Compound & System & Theory & Remark & (+1/0) charge transition level above the VBM of amorphous InGaZnO4 [eV] \\
\hline
indium substituting for silicon near the interface of amorphous SiO2 on amorphous InGaZnO4 & site in the amorphous SiO2 film, 2.1 Å off interface 2, CN = 4 (O) & TASK & one site in one model; a metastable level in HSE06; includes a wider rearrangement of the stack; involves a charge at which the stack's own anions bond to each other; not converged with the cell's size; the same calculation in HSE06 missed its lab check & 0.30 \\